Simulation summary

- CsInSb (P4/nmm): r2SCAN+rVV10 spin polarisation of the current, negative for the minority spin 0.0 %, root-mean-square Fermi velocity 7.79 10⁵ m/s, lowest plasma frequency of any direction 0.61 eV, resistivity times mean free path 30.8 10⁻¹⁶ Ω m², resistivity times mean free path, along the best axis 21.0 10⁻¹⁶ Ω m², resistivity times mean free path, along the worst axis 530.3 10⁻¹⁶ Ω m²
- α″-Fe8N: GGA-PBE spin polarisation of the current, negative for the minority spin 14 %, excess of the majority spin's squared plasma frequency over the minority's 1.9 eV²
- Ni2TaTe3 (P2_1/m): r2SCAN+rVV10 spin polarisation of the current, negative for the minority spin 0.0 %, root-mean-square Fermi velocity 2.99 10⁵ m/s, lowest plasma frequency of any direction 0.65 eV, resistivity times mean free path 42.9 10⁻¹⁶ Ω m², resistivity times mean free path, along the best axis 18.1 10⁻¹⁶ Ω m², resistivity times mean free path, along the worst axis 278.8 10⁻¹⁶ Ω m²
- La4As3Te (Cmmm): r²SCAN spin polarisation of the current, negative for the minority spin 0.0 %
- Sc2RuSi2 (C2/m): r2SCAN+rVV10 spin polarisation of the current, negative for the minority spin 0.0 %, root-mean-square Fermi velocity 2.17 10⁵ m/s, lowest plasma frequency of any direction 1.64 eV, resistivity times mean free path 29.2 10⁻¹⁶ Ω m², resistivity times mean free path, along the best axis 20.8 10⁻¹⁶ Ω m², resistivity times mean free path, along the worst axis 44.5 10⁻¹⁶ Ω m²
- BaAg2Bi2 (I4/mmm): r²SCAN spin polarisation of the current, negative for the minority spin 0.0 %, lowest plasma frequency of any direction 1.63 eV, highest plasma frequency of any direction 4.03 eV, resistivity times mean free path 33.2 10⁻¹⁶ Ω m², resistivity times mean free path, along the best axis 24.6 10⁻¹⁶ Ω m², resistivity times mean free path, along the worst axis 108.5 10⁻¹⁶ Ω m²
- Sc3Zr2Si3 (P6_3/mcm): r²SCAN spin polarisation of the current, negative for the minority spin 0.0 %, lowest plasma frequency of any direction 2.50 eV, highest plasma frequency of any direction 3.26 eV, resistivity times mean free path 18.4 10⁻¹⁶ Ω m², resistivity times mean free path, along the best axis 13.8 10⁻¹⁶ Ω m², resistivity times mean free path, along the worst axis 22.1 10⁻¹⁶ Ω m²
- NaBiNb2S4 (R-3m): r2SCAN+rVV10 spin polarisation of the current, negative for the minority spin 0.0 %
- InTaS2 (P63/mmc): r²SCAN spin polarisation of the current, negative for the minority spin 0.0 %
- Y5Ge3 (P63/mcm): GGA-PBE spin polarisation of the current, negative for the minority spin 0.0 %
- K3Pt2H8 (P4/mmm): r2SCAN+rVV10 spin polarisation of the current, negative for the minority spin 0.0 %, root-mean-square Fermi velocity 12.14 10⁵ m/s, lowest plasma frequency of any direction 0.18 eV, resistivity times mean free path 65.2 10⁻¹⁶ Ω m², resistivity times mean free path, along the best axis 21.8 10⁻¹⁶ Ω m², highest plasma frequency 5.22 eV
- hexagonal ScRuSi: r2SCAN+rVV10 spin polarisation of the current, negative for the minority spin 0.0 %, root-mean-square Fermi velocity 4.11 10⁵ m/s, lowest plasma frequency of any direction 1.02 eV, resistivity times mean free path 36.5 10⁻¹⁶ Ω m², resistivity times mean free path, along the best axis 14.1 10⁻¹⁶ Ω m², resistivity times mean free path, along the worst axis 173.3 10⁻¹⁶ Ω m²